Task: estimate the r²SCAN result for Sr₃Ir₂O₇ in Ccce (ε_[100] = -2%, uniaxial).
Answer: total energy per atom referenced to zero strain 2.161 meV atom⁻¹ and σ (uniaxial, tension positive) -2.566 GPa

Task: estimate the GFN1-xTB (tight binding) result for SnSiGe2 in Pmm2 (-2% biaxial strain in the (010) plane).
Answer: total energy per atom referenced to zero strain 6.042 meV atom⁻¹ and average in-plane normal stress (+ tensile, − compressive) -1.767 GPa

Task: estimate the GGA-PBE result for ordered Sr₀.₈₇₅Ca₀.₁₂₅TiO₃ in Pm3̄m (-0.5% isotropic strain within the (111) plane).
Answer: total energy per atom referenced to zero strain 0.777 meV atom⁻¹ and average in-plane normal stress (+ tensile, − compressive) -1.779 GPa

Task: estimate the MACE-MPA-0+D3(BJ) (machine-learned potential) result for 2H delafossite CuGaO₂ (-0.8% isotropic strain within the (0001) plane).
Answer: total energy per atom referenced to zero strain 1.118 meV atom⁻¹ and average in-plane normal stress (+ tensile, − compressive) -2.032 GPa

Q: What does GGA-PBEsol give for In₂CS in R3m (+2% (0001) biaxial strain, out-of-plane dimension fixed)?
A: The total energy per atom referenced to zero strain is 9.335 meV atom⁻¹ and the average in-plane normal stress (+ tensile, − compressive) is 3.593 GPa.

Q: What does GGA-PBE give for YSc2InN4 in I-4m2 (+2% biaxial strain in the (001) plane, other dimensions held)?
A: The total energy per atom referenced to zero strain is 11.78 meV atom⁻¹ and the average in-plane normal stress (+ tensile, − compressive) is 7.188 GPa.

Q: What does PET-MAD-S 1.6 (machine-learned potential) give for CuInSe2 in P3m1 (+1% biaxial strain in the (0001) plane)?
A: The total energy per atom referenced to zero strain is 1.792 meV atom⁻¹ and the average in-plane normal stress (+ tensile, − compressive) is 1.147 GPa.

Task: estimate the SevenNet-0 (machine-learned potential) result for Sn2PbSi5 in Pm (+3.6% biaxial strain in the (001) plane, other dimensions held).
Answer: total energy per atom referenced to zero strain 24.95 meV atom⁻¹ and average in-plane normal stress (+ tensile, − compressive) 3.886 GPa

Task: estimate the PET-OMAD-S (machine-learned potential) result for T′-La2CuO4 in I4/mmm (+0.5% uniaxial strain along [100]).
Answer: total energy per atom referenced to zero strain 0.257 meV atom⁻¹ and σ (uniaxial, tension positive) 1.108 GPa

Q: What does PET-OMat-S (machine-learned potential) give for WGeSi in Cm (+1% isotropic strain within the (001) plane)?
A: The total energy per atom referenced to zero strain is 3.575 meV atom⁻¹ and the average in-plane normal stress (+ tensile, − compressive) is 3.833 GPa.

Task: estimate the MACE-MPA-0 (machine-learned potential) result for ordered In₀.₂₅Ga₀.₅Al₀.₂₅P in Pm (ε_[001] = -1%, uniaxial).
Answer: total energy per atom referenced to zero strain 0.718 meV atom⁻¹ and σ (uniaxial, tension positive) -1.031 GPa

Task: estimate the GFN1-xTB (tight binding) result for ordered Ga₀.₇₅Al₀.₂₅P₀.₇₅As₀.₂₅ in Cm (ε_[010] = -3%, uniaxial).
Answer: total energy per atom referenced to zero strain 6.597 meV atom⁻¹ and σ (uniaxial, tension positive) -3.224 GPa

Q: What does MACE-MPA-0 (machine-learned potential) give for Ca3Ag3PAs2 in P-6 (-1.2% biaxial strain in the (0001) plane)?
A: The total energy per atom referenced to zero strain is 2.320 meV atom⁻¹ and the average in-plane normal stress (+ tensile, − compressive) is -1.460 GPa.

Task: estimate the PET-OMat-S (machine-learned potential) result for SnSi2O6 in C222 (+2% uniaxial strain along [010]).
Answer: total energy per atom referenced to zero strain 1.020 meV atom⁻¹ and σ (uniaxial, tension positive) 1.015 GPa

Q: What does GFN1-xTB (tight binding) give for Sn2Ge5Si in Pm (+4.5% uniaxial strain along [100])?
A: The total energy per atom referenced to zero strain is 10.71 meV atom⁻¹ and the σ (uniaxial, tension positive) is 3.110 GPa.

Q: What does EAM (force field) give for Ni₃Fe in C2/m (+1% isotropic strain within the (001) plane)?
A: The total energy per atom referenced to zero strain is 1.410 meV atom⁻¹ and the average in-plane normal stress (+ tensile, − compressive) is 1.996 GPa.

Task: estimate the PET-OMAD-S (machine-learned potential) result for GeSi₂ in Cm (ε_[010] = +1%, uniaxial).
Answer: total energy per atom referenced to zero strain 0.792 meV atom⁻¹ and σ (uniaxial, tension positive) 1.211 GPa

Task: estimate the SevenNet-0 (machine-learned potential) result for ordered Mg₂Hf₀.₅Ti₀.₅O₄ in P222₁ (+1.6% isotropic strain within the (001) plane).
Answer: total energy per atom referenced to zero strain 3.396 meV atom⁻¹ and average in-plane normal stress (+ tensile, − compressive) 2.902 GPa

Task: estimate the PBE+D3(BJ) result for SnMgO₂ in P2₁/m (-1.5% isotropic strain within the (001) plane).
Answer: total energy per atom referenced to zero strain 1.285 meV atom⁻¹ and average in-plane normal stress (+ tensile, − compressive) -0.959 GPa

Task: estimate the GGA-PBE result for In4AlP5 in R3m (-2% biaxial strain in the (0001) plane).
Answer: total energy per atom referenced to zero strain 9.233 meV atom⁻¹ and average in-plane normal stress (+ tensile, − compressive) -2.916 GPa

Task: estimate the PET-OMAD-S (machine-learned potential) result for vacancy-ordered double perovskite K₂TiCl₆ (ε_[110] = +1.6%, uniaxial).
Answer: total energy per atom referenced to zero strain 0.395 meV atom⁻¹ and σ (uniaxial, tension positive) 0.291 GPa

Q: What does GGA-PBE give for HfO₂ in P4₂/nmc (+0.75% isotropic strain within the (001) plane)?
A: The total energy per atom referenced to zero strain is 2.090 meV atom⁻¹ and the average in-plane normal stress (+ tensile, − compressive) is 4.170 GPa.

Q: What does GGA-PBEsol give for Mo₆InS₈ Chevrel phase (-2.25% (0001) biaxial strain, out-of-plane dimension fixed)?
A: The total energy per atom referenced to zero strain is 9.864 meV atom⁻¹ and the average in-plane normal stress (+ tensile, − compressive) is -4.217 GPa.

Q: What does PET-OMAD-S (machine-learned potential) give for a nanosheet of ordered Zr₀.₅Ti₀.₅PCl (biaxial strain ε∥ = +0.5%)?
A: The total energy per atom referenced to zero strain is 0.576 meV atom⁻¹ and the mean in-plane 2D stress (positive = tensile) is 0.618 N/m.

Task: estimate the r²SCAN result for a nanosheet of ordered InSe₀.₇₅S₀.₂₅ (biaxial strain ε∥ = +2.4%).
Answer: total energy per atom referenced to zero strain 8.970 meV atom⁻¹, mean in-plane 2D stress (positive = tensile) 1.679 N/m and hole effective mass (harmonic mean over directions) 3.719 m_0

Q: What does PBE+D3(BJ) give for red HgI₂ (-1.2% isotropic strain within the (001) plane)?
A: The total energy per atom referenced to zero strain is 0.753 meV atom⁻¹ and the average in-plane normal stress (+ tensile, − compressive) is -0.257 GPa.

Task: estimate the MACE-MPA-0+D3(BJ) (machine-learned potential) result for ordered Ge₀.₅Si₀.₅C in P6̄m2 (-0.75% isotropic strain within the (0001) plane) (remark: doubtful: it relaxed to a cell whose proportions differ from the given one's by over 8%).
Answer: total energy per atom referenced to zero strain 2.904 meV atom⁻¹ and average in-plane normal stress (+ tensile, − compressive) -4.133 GPa

Task: estimate the GGA-PBE result for Au₃Cu₂Ag₃ in P4̄m2 (+3% (001) biaxial strain, out-of-plane dimension fixed).
Answer: total energy per atom referenced to zero strain 19.94 meV atom⁻¹ and average in-plane normal stress (+ tensile, − compressive) 6.133 GPa

Task: estimate the SevenNet-0 (machine-learned potential) result for CSi₉ in Cm (ε_[001] = -2.4%, uniaxial).
Answer: total energy per atom referenced to zero strain 4.047 meV atom⁻¹ and σ (uniaxial, tension positive) -2.967 GPa

Task: estimate the WC result for InGa3Sb4 in P-43m (-2.25% biaxial strain in the (111) plane) (remark: doubtful: it includes the strain energy of another functional's geometry).
Answer: total energy per atom referenced to zero strain -3.429 meV atom⁻¹

Task: estimate the GGA-PBEsol result for Si₃Ge₂Sn in P3m1 (+1% isotropic strain within the (0001) plane).
Answer: total energy per atom referenced to zero strain 2.237 meV atom⁻¹ and average in-plane normal stress (+ tensile, − compressive) 1.594 GPa

Task: estimate the LDA result for ordered In₀.₅Ga₀.₅S₀.₅Se₀.₅ in P3m1 (+3.6% isotropic strain within the (0001) plane).
Answer: total energy per atom referenced to zero strain 18.36 meV atom⁻¹ and average in-plane normal stress (+ tensile, − compressive) 3.326 GPa